DFT results

DFT-r2SCAN gives ReAl2 (I4/mmm) a ρ_calc of 9.25 g/cm³, an E_compound − E_competing phases of 75 meV atom⁻¹, an atomisation energy per atom of 5.20 eV per atom and a Fermi-level density of states of 0.45 per eV per atom.
phonons alone in r²SCAN, at 300 K gives PtLaSi₃ (I4mm) a mean free path of conduction electrons at room temperature with the r2SCAN meta-GGA of 9.5 nm.
DFT-PBEsol gives TiOF (titanium(III) oxyfluoride) (P4/mmm) a bandwidth W of the frontier d states of 7.52 eV, a dominant hopping parameter t for the frontier d bands of 0.605 eV and an energy spread of the frontier d-orbital levels of 2.52 eV.
DFT-PBEsol predicts that LaBaTlF₆ (I4mm) (remark: without LO-TO splitting) has a maximum zone-center phonon frequency (no LO-TO splitting) of 365 cm^-1.